DFT results

According to hybrid DFT (HSE06), a bismuth dopant on a hafnium site (BiHf) (next to 3 N) in monoclinic Hf3Zr3CN3 (Cm) (1 out of 9) has a substitution energy of 2.3 eV.
According to PET-OMat-S (machine-learned potential), a manganese dopant on a silicon site (MnSi) (next to 2 Si and 6 Zr) in C49 zirconium disilicide (1 out of 36) has a substitution energy of 1.2 eV.
At the HSE06+D3(BJ) level, an antimony dopant on a lead site (SbPb) in monoclinic MgPbBr4 (P2/m) (1 out of 4) (remark: doubtful: it includes the strain energy of another functional's geometry) shows a substitution energy of 2.4 eV.
According to DFT (PBEsol), a nickel dopant on a germanium site (NiGe) (site 1 of 2) in tetragonal Y8Ge5Te (I-4) (1 out of 10) has a substitution energy of 1.8 eV.
According to MACE-MPA-0 (machine-learned potential), a gold dopant on a cobalt site (AuCo) in orthorhombic Fe7Co (Pmmm) (1 out of 4) has a substitution energy of 1.2 eV.
According to DFT (PBEsol), a molybdenum dopant on a niobium site (MoNb) (site 1 of 3) in trigonal Nb3WSi2C6 (P3m1) (1 out of 9) has a substitution energy of 0.7 eV.
At the MACE-MPA-0 (machine-learned potential) level, an iron dopant on a palladium site (FePd) (site 3 of 4) in tetragonal Pd9NiIn2 (P4/mmm) (1 out of 18) shows a substitution energy of 0.6 eV.
According to MACE-MPA-0 (machine-learned potential), a lanthanum dopant on a barium site (LaBa) in tetragonal Ba2SrAu (P4/mmm) (1 out of 16) has a substitution energy of 0.2 eV.
According to r2SCAN+rVV10+SOC, a zinc dopant on a silver site (ZnAg) in tetragonal NaAgIn2Te4 (I-4) (1 out of 4) (remark: doubtful: it includes the strain energy of another functional's geometry) has a substitution energy of 0.3 eV.
At the r2SCAN+D4 level, a sulfur dopant on an oxygen site (SO) (site 3 of 3) in monoclinic BaI2O6 (C2/c) (1 out of 24) (remark: doubtful: it relaxed to a cell whose proportions differ from the given one's by over 8%) shows a substitution energy of 2.7 eV.
According to DFT (PBEsol), an yttrium dopant on a barium site (YBa) in rhombohedral BaPtGa2 (R-3m) (1 out of 8) has a substitution energy of 0.1 eV.
At the hybrid DFT (HSE06) level, Co substituting for Ni in Sc5Ni2Sn (Fmmm) (1 in 8) shows a substitution energy of 0.8 eV.
At the MACE-MPA-0 (machine-learned potential) level, an antimony dopant on a selenium site (SbSe) (next to 4 Zn) in trigonal ordered Hg0.25Zn0.75Se0.5Te0.5 (P3m1) (1 out of 8) shows a substitution energy of 1.6 eV.
At the DFT (r2SCAN) level, a rhenium dopant on a molybdenum site (ReMo) in tetragonal MoPt3 (P4/mmm) (1 out of 9) (remark: doubtful) shows a substitution energy of 0.4 eV.
According to PET-MAD-S 1.6 (machine-learned potential), Au substituting for Ag (next to 8 Ag and 4 Zn) in Ag4Zn (C2/m) (1 in 28) has a substitution energy of -0.3 eV.
According to hybrid DFT (HSE06), a lithium dopant on a ruthenium site (LiRu) in tetragonal Ru2Al3 (I4/mmm) (1 out of 18) (remark: doubtful: it includes the strain energy of another functional's geometry) has a substitution energy of 1.8 eV.
According to rMS-RPBEl, Sn substituting for Sb in CoZnSb (F-43m) (1 in 8) (remark: doubtful: it includes the strain energy of another functional's geometry) has a substitution energy of 0.3 eV.
According to optB88-vdW, a zinc dopant on a nickel site (ZnNi) in orthorhombic LaZr2NiN4 (Cmcm) (1 out of 4) (remark: doubtful: it includes the strain energy of another functional's geometry) has a substitution energy of 0.0 eV.
At the OFR2 level, a boron dopant on a silicon site (BSi) in tetragonal ordered ZnGe0.5Si0.5P2 (I-4) (1 out of 4) (remark: doubtful: it includes the strain energy of another functional's geometry) shows a substitution energy of 1.2 eV.
At the r2SCAN+SOC level, a vanadium dopant on a niobium site (4-fold site) in orthorhombic Nb5Si3 (pentaniobium trisilicide) (Fmmm) (1 out of 20) shows a substitution energy of 0.0 eV.
At the DFT (PBEsol) level, a zinc dopant on a copper site (ZnCu) in trigonal HfCuSn (P31m) (1 out of 9) shows a substitution energy of 0.4 eV.
At the r2SCAN+rVV10+SOC level, a molybdenum dopant on a hafnium site (MoHf) in tetragonal Hf2PdCu (P4/mmm) (1 out of 16) (remark: doubtful: it includes the strain energy of another functional's geometry) shows a substitution energy of 0.9 eV.
According to SG4, Ag substituting for Na in NaH3PNO3 (P63) (1 in 6) (remark: doubtful: the cell isn't fully relaxed) has a substitution energy of 3.6 eV.
According to SevenNet-l3i5 (machine-learned potential), a bismuth dopant on a calcium site (BiCa) in trigonal CaAg2Se2 (P-3m1) (1 out of 6) has a substitution energy of 3.8 eV.
According to DFT (r2SCAN), Sb substituting for Si in Y3Ag3Si2Ge (P31m) (1 in 6) has a substitution energy of -0.2 eV.
According to PET-MAD-S 1.6 (machine-learned potential), a hafnium dopant on a niobium site (HfNb) (site 2 of 2) in rhombohedral Ti2WNb2C5 (R3m) (1 out of 8) has a substitution energy of -1.0 eV.
At the MACE-MPA-0 (machine-learned potential) level, S substituting for As (next to 2 B) in In2GaBAs4 (Pmm2) (1 in 16) shows a substitution energy of -0.9 eV.
According to SevenNet-0 (machine-learned potential), a potassium dopant on a cerium site (KCe) in ceria (CeO2) (Fm-3m) (1 out of 8) has a substitution energy of 11.6 eV.
At the PET-OMAD-S (machine-learned potential) level, a lead dopant on a gallium site (PbGa) (next to 3 As and 1 Sb) in rhombohedral ordered In0.2Ga0.8As0.6Sb0.4 (R3m) (1 out of 12) shows a substitution energy of 1.0 eV.
At the r2SCAN+D3(BJ) level, a magnesium dopant on an indium site (MgIn) in cubic Ag4InBi (F-43m) (1 out of 4) (remark: doubtful: it includes the strain energy of another functional's geometry) shows a substitution energy of -0.3 eV.
At the PET-OMat-S (machine-learned potential) level, a selenium dopant on a sulfur site (SeS) (5-fold site) in triclinic In3S4 (P-1) (1 out of 20) shows a substitution energy of 0.0 eV.
According to hybrid DFT (HSE06), a niobium dopant on a titanium site (NbTi) in hexagonal Ti3Ir2Sn3 (P-62m) (1 out of 9) has a substitution energy of 0.6 eV.